Computed values

We ran HSE06+D3(BJ) on orthorhombic niobium selenide NbSe2 (space group Cmcm, No. 63) and found that its computed band gap is 0.00 eV. In experiments on NbSe2 (P63/mmc), the band gap is 0 eV (a metal, no gap).
When the (010) face of orthorhombic intermetallic La6PtZn5 (space group Cmmm, No. 65) (7.8 Å film) is calculated with HSE, the computed band gap is 0.00 eV.
When Y5P4Sb (space group R-3m) is calculated with HSE, the computed band gap is 0.00 eV.
When the (001) surface of Mg5ZnGa6 (space group Immm) (19.0 Å film) is calculated with GGA-PBEsol, the computed band gap is 0.00 eV.
When the (100) face of tetragonal In4SbTe3 (space group I4/mmm, No. 139) (12.3 Å film) is calculated with HSE, the computed band gap is 0.00 eV.
When the (001) face of orthorhombic intermetallic ScZr2Bi (space group Cmcm, No. 63) (4.3 Å film) is calculated with HSE, the computed band gap is 0.00 eV.
When the (001) face of monoclinic BaH4O2Br2 (space group C2/c, No. 15) (15.2 Å film) is calculated with HSE12s, the computed band gap is 5.68 eV.
We ran rMS-RPBEl on the (11-20) face of trigonal intermetallic CaAu2AgAl2 (space group P-3m1, No. 164) (11.1 Å film) and found that its computed band gap is 0.00 eV.
When the (10-10) face of rhombohedral intermetallic AgCuNiSn (space group R-3m, No. 166) (3.8 Å film) is calculated with HSE, the computed band gap is 0.00 eV.
When tetragonal intermetallic Sc2Pd2Ag (space group P4/mbm, No. 127) is calculated with HSE, the computed band gap is 0.00 eV.
When the (110) face of cubic intermetallic MgRuNiGa (space group F-43m, No. 216) (8.4 Å film) is calculated with r2SCAN+rVV10, the computed band gap is 0.00 eV.
When the (311) face of cubic calcium fluoride CaF2 (space group Fm-3m, No. 225) (6.5 Å film) is calculated with HSEsol, the computed band gap is 8.16 eV. When bulk CaF2 (Fm-3m) is measured, the band gap is 12.6 eV.
When rhombohedral Al2AsSb (space group R-3m, No. 166) is calculated with LAK, the computed band gap is 0.00 eV.
We ran r2SCAN+SOC on orthorhombic hafnium indium boride Hf2InB2 (space group Cmmm, No. 65) and found that its computed band gap is 0.00 eV.
When the (010) face of monoclinic wolframite-type WCuO4 (11.0 Å film) is calculated with GGA-PBEsol (remark: not the ground state), the computed band gap is 0.00 eV. In experiments on WCuO4 (phase not stated), the band gap is 2.3 eV (approximate, n-type).
We ran HSE on the (11-20) face of hexagonal copper zinc arsenide CuZnAs (space group P63mc, No. 186) (8.2 Å film) and found that its computed band gap is 0.80 eV.